DFT results

When the reaction O-H* + GaCl3 → O-GaCl2* + HCl at a full inhibitor layer of aniline (bound by aniline + OH* → C6H6N* + H2O; 4.5 per nm²), less one molecule per cell, on amorphous Al2O3 with 7.2 OH per nm² (1.11 nm² cell, gas at 10 Pa) is calculated with transition-state theory on r2SCAN+rVV10 (remark: not checked against measurements; one patch of a glass that a learned potential made; the slab has a lower form; with estimated vibrations), the log10 of the net rate per site in s⁻¹ at 150 °C, for this reaction in the absence of competing ones is 2.4, the log10 of the net rate per site in s⁻¹ at 250 °C, for this reaction in the absence of competing ones is 2.5 and the log10 of the net rate per site in s⁻¹ at 350 °C, for this reaction in the absence of competing ones is 1.9.